DFT results

| crystal | space group | case | functional | calculated bandgap [eV] |
|---|---|---|---|---|
| CsKPtH2 | R3m, No. 160 | using the CsRbPtH2 cell parameters | r2SCAN meta-GGA | 2.49 |